crystal; symmetry; functional; signed distance to the hull of all other phases (positive above) [meV/atom]
AuCrSeS; R3m; r²SCAN; 8
GaS4TlY2; R-3m; HSE06; 76
CsHfLiSe3; Cmcm; r2SCAN+rVV10; -1
In2SSe2; Cc; r2SCAN+rVV10; 34
Ti2Re; P-3m1; r²SCAN; 4
CsI3; Pnma; r2SCAN+rVV10; -13
AgGaHgSe3; C222_1; r2SCAN+D4; 4
Li2Ca(SO4)2; C2/c; r²SCAN; 29